First-principles data

formula, system, functional, remark, result
"initially bare amorphous InGaZnO4, with O replaced by 2 F at 3.4 per nm²", "recoil ejection of GaF from the surface, kick along the outward normal to the group GaF as a whole with ligands that it shared with its neighbours, which has 2 Ga-O, 2 Ga-F and 1 F-Zn bonds to the surface and whose Ga lies 1.52 Å below the highest atom, 1.16 nm² cell at 0 K", PBEsol on r2SCAN geometries, not checked against measurements; a learned potential made the glass, frozen-geometry removal energy E_rem of neutral GaF 9.40 eV
initially adsorbate-free Al(111) slab with F added at an areal density of 4.8 nm⁻², "recoil ejection of F from the surface, F recoil perpendicular to and away from the surface, outermost site, 1 F–Al surface bond, cell area 0.83 nm², 0 K", r2SCAN+rVV10 on r2SCAN geometries, the same calculation in r2SCAN missed its lab check on differences between elements' cohesive energies, energy cost of removing a neutral fluorine atom with all atomic positions fixed 7.05 eV
"amorphous HfO2 with 6.7 OH per nm², then modified (added HCl: 5.0 per nm²)", "recoil ejection of HfCl2 from the surface, outward normal kick, whole HfCl2 moiety, anchored by 4 Hf-O and 1 Hf-Cl bonds, Hf 1.85 Å below the highest atom, 1.19 nm² cell, 0 K", HSE06 on r2SCAN geometries, not checked against measurements; a learned potential made the glass, frozen-geometry removal energy E_rem of neutral HfCl2 15.96 eV
"initially bare Si(100), with buckled dimers (p(2×2)), then modified (added H: 1.7 per nm²)", "recoil ejection of SiH from the surface, kick along the outward normal to the group SiH as a whole, which has 3 Si-Si bonds to the surface and whose Si lies 1.38 Å below the highest atom, 1.18 nm² cell at 0 K", r2SCAN+rVV10 on r2SCAN geometries, the same calculation in r2SCAN missed its lab check on differences between elements' cohesive energies, frozen-geometry removal energy E_rem of neutral SiH 7.04 eV